MnCoGe in P$\bar{6}$2m, (10$\bar{1}$0) facet, 5.3 Å thick film; PBEsol+DMFT; largest paramagnetic-state d-shell local moment at long times 3.524 Bohr magnetons; maximum short-time (τ = 0) d-shell moment 3.666 Bohr magnetons
Fe$_3$Co$_3$Pt$_2$Ni$_2$ in P4mm; PBEsol+DMFT; largest paramagnetic-state d-shell local moment at long times 2.411 Bohr magnetons; maximum short-time (τ = 0) d-shell moment 2.672 Bohr magnetons
K$_2$Na$_2$CuPdS$_4$ in Cm; PBEsol+DMFT; largest paramagnetic-state d-shell local moment at long times 0.068 Bohr magnetons; maximum short-time (τ = 0) d-shell moment 0.790 Bohr magnetons; quasiparticle mass renormalization 1.042
LaCoPdSb$_2$ in P4/nmm; PBEsol+DMFT; largest paramagnetic-state d-shell local moment at long times 0.140 Bohr magnetons; maximum short-time (τ = 0) d-shell moment 1.358 Bohr magnetons; quasiparticle mass renormalization 1.194
Sr$_2$MnTe$_2$F$_2$ in P$\bar{4}$m2, neutral Sr vacancy (V$_\text{Sr}$), supercell size: 28 atoms; PBEsol+DMFT; largest paramagnetic-state d-shell local moment at long times 4.729 Bohr magnetons; maximum short-time (τ = 0) d-shell moment 4.762 Bohr magnetons
CoNi$_2$ in I4$_1$/amd, (001) facet, 10.3 Å thick film; PBEsol+DMFT; largest paramagnetic-state d-shell local moment at long times 1.831 Bohr magnetons; maximum short-time (τ = 0) d-shell moment 1.946 Bohr magnetons
RbAg$_2$FeV$_2$O$_8$ in P$\bar{3}$; PBEsol+DMFT (remark: not the ground state); largest paramagnetic-state d-shell local moment at long times 4.658 Bohr magnetons; maximum short-time (τ = 0) d-shell moment 4.693 Bohr magnetons
V$_4$InC$_2$Sb in P$\bar{6}$m2; PBEsol+DMFT; largest paramagnetic-state d-shell local moment at long times 0.263 Bohr magnetons; maximum short-time (τ = 0) d-shell moment 1.821 Bohr magnetons; quasiparticle mass renormalization 1.269
Mn$_4$RhCo$_3$ in I4/mmm, (100) facet, 4.0 Å thick film; PBEsol+DMFT; largest paramagnetic-state d-shell local moment at long times 3.977 Bohr magnetons; maximum short-time (τ = 0) d-shell moment 4.051 Bohr magnetons
Fe$_2$Pt$_5$Ni$_3$ in P4/mmm, Ir substituting for Pt (Ir$_\text{Pt}$) (site 2 of 3), Ir doping level: 20%; PBEsol+DMFT; largest paramagnetic-state d-shell local moment at long times 2.676 Bohr magnetons; maximum short-time (τ = 0) d-shell moment 2.892 Bohr magnetons
KNaLiRhH$_6$ in F$\bar{4}$3m; PBEsol+DMFT; largest paramagnetic-state d-shell local moment at long times 0.041 Bohr magnetons; maximum short-time (τ = 0) d-shell moment 1.048 Bohr magnetons
AuCoS2 in R-3m; PBEsol+DMFT; largest paramagnetic-state d-shell local moment at long times 0.055 Bohr magnetons; maximum short-time (τ = 0) d-shell moment 1.257 Bohr magnetons
Mo3VTe8 in Pmm2; PBEsol+DMFT; largest paramagnetic-state d-shell local moment at long times 0.645 Bohr magnetons; maximum short-time (τ = 0) d-shell moment 2.003 Bohr magnetons
Mn$_4$GeS$_8$ in R$\bar{3}$m; PBEsol+DMFT; largest paramagnetic-state d-shell local moment at long times 4.121 Bohr magnetons; maximum short-time (τ = 0) d-shell moment 4.210 Bohr magnetons
Sc3Ru2PdIn3 in P-62m, (10-10) surface, 13.2 Å film; PBEsol+DMFT; largest paramagnetic-state d-shell local moment at long times 0.096 Bohr magnetons; maximum short-time (τ = 0) d-shell moment 1.465 Bohr magnetons; quasiparticle mass renormalization 1.049
CaPdPtGe2 in P4/nmm, (100) surface, 4.3 Å film; PBEsol+DMFT; largest paramagnetic-state d-shell local moment at long times 0.000 Bohr magnetons; maximum short-time (τ = 0) d-shell moment 0.652 Bohr magnetons; quasiparticle mass renormalization 1.003